Simulation summary

Q: What does DFT-r2SCAN give for Cr7FeV [Fmm2]?
A: The total magnetic moment per atom is 0.21 μB/atom.

Task: estimate the vdW-DF-cx result for MoS2SeTeV [Pm].
Answer: total magnetic moment per atom 0.12 μB/atom

Q: What does EV93 give for a sheet of CoC4N2H4Cl2 [Cmmm] (1 layer)?
A: The total magnetic moment per atom is 0.23 μB/atom.

Q: What does r2SCAN+rVV10 give for the (0001) surface of Fe7Co2 [P-3m1] (14.6 Å film)?
A: The total magnetic moment per atom is 2.52 μB/atom.

Q: What does HISS give for the (100) surface plane of melilite-type Ba2CuGe2O7 (4.2 Å thin film)?
A: The total magnetic moment per atom is 0.08 μB/atom.

Q: What does PBEsol+SOC give for Fe13Ir3 [P4/mmm]?
A: The total magnetic moment per atom is 2.25 μB/atom.

Task: estimate the DFT-PBEsol result for the (11-20) surface plane of FeLa [R-3m] (5.9 Å thin film).
Answer: total magnetic moment per atom 0.42 μB/atom

Q: What does DFT-PBEsol give for Fe4Se3S3 [R32]?
A: The total magnetic moment per atom is 0.16 μB/atom.

Task: estimate the DFT-PBEsol result for the (110) surface plane of CoIr2Zn [P4mm] (7.6 Å thin film).
Answer: total magnetic moment per atom 0.42 μB/atom

Q: What does DFT-PBEsol give for the (001) surface plane of Se4VZr [P21] (13.1 Å thin film)?
A: The total magnetic moment per atom is 0.17 μB/atom.

Task: estimate the DFT-HSE06 result for CoCrO4 [Cmcm].
Answer: total magnetic moment per atom 0.17 μB/atom

Q: What does DFT (LDA) give for CoNi4Rh4 [I4/mmm]?
A: The total magnetic moment per atom is 0.52 μB/atom.

Task: estimate the DFT-r2SCAN result for the (110) surface plane of Ag4CoSc5 [P4/mmm] (9.2 Å thin film).
Answer: total magnetic moment per atom 0.03 μB/atom

Q: What does DFT (LDA) give for the (110) surface of IrCoGe2 [Fm-3m] (4.2 Å film)?
A: The total magnetic moment per atom is 0.00 μB/atom.

Q: What does DFT-PBEsol give for a (100)-oriented film of FeNiPt (thickness ≈ 8 Å, indices referred to the ordered cell, Pd substituted for the outermost Fe)?
A: The total magnetic moment per atom is 0.87 μB/atom.

Q: What does DFT (LDA) give for the (110) surface plane of AlCoTiV [F-43m] (8.4 Å thin film)?
A: The total magnetic moment per atom is 0.70 μB/atom.

Task: estimate the DFT-PBEsol result for the (100) surface plane of AsFeK [P4/nmm] (7.7 Å thin film).
Answer: total magnetic moment per atom 0.51 μB/atom

Q: What does r2SCAN+SOC give for NdCo2P2 [I4/mmm]?
A: The total magnetic moment per atom is 0.94 μB/atom.

Task: estimate the HSE03 result for the (110) surface of Co3Ga2 [P4/mmm] (5.9 Å film) (remark: doubtful: the cells may be in different spin or electronic states, so their differences needn't come from the stated change).
Answer: total magnetic moment per atom 1.01 μB/atom

Task: estimate the r2SCAN+D3(BJ) result for a 2D sheet of PtS8Sn2V [Cm] (2 ML).
Answer: total magnetic moment per atom 0.08 μB/atom

Task: estimate the r2SCAN+rVV10 result for the (001) surface plane of A15 iron (7.2 Å thin film).
Answer: total magnetic moment per atom 2.81 μB/atom

Q: What does DFT-r2SCAN give for the (101) surface plane of FeIr4Ru4 [I4/mmm] (3.4 Å thin film)?
A: The total magnetic moment per atom is 0.85 μB/atom.

Q: What does DFT-PBEsol give for the (100) surface plane of Co2MoNi [I-4m2] (7.1 Å thin film)?
A: The total magnetic moment per atom is 0.39 μB/atom.

Task: estimate the HLE16 result for the (100) surface of NiTa2O6 [P42/mnm] (4.7 Å film).
Answer: total magnetic moment per atom 0.22 μB/atom

Task: estimate the DFT-PBEsol result for Fe2InNiPt4 [Fmmm].
Answer: total magnetic moment per atom 0.94 μB/atom

Q: What does DFT-PBEsol give for the (101) surface plane of Fe4MnV5 [P4/mmm] (11.1 Å thin film)?
A: The total magnetic moment per atom is 0.26 μB/atom.

Task: estimate the DFT-HSE06 result for AlCoHfIr [F-43m].
Answer: total magnetic moment per atom 0.25 μB/atom

Task: estimate the DFT (LDA) result for Cr2AlC [R-3m].
Answer: total magnetic moment per atom 0.33 μB/atom

Task: estimate the DFT-HSE06 result for GeMnSi [Fmm2].
Answer: total magnetic moment per atom 0.60 μB/atom

Q: What does DFT-HSE06 give for the (110) surface of WFePt2 [P4/mmm] (3.8 Å film) (remark: doubtful: the run may have ended in a false, metastable or unconverged electronic or spin state)?
A: The total magnetic moment per atom is 0.90 μB/atom.

Task: estimate the DFT-r2SCAN result for the (101) surface plane of CCo4Fe2Ge2 [I4/mmm] (16.5 Å thin film).
Answer: total magnetic moment per atom 0.87 μB/atom

Task: estimate the vdW-DF-cx result for Cu2MnZn6 [C2/m] (remark: not the ground state).
Answer: total magnetic moment per atom 0.35 μB/atom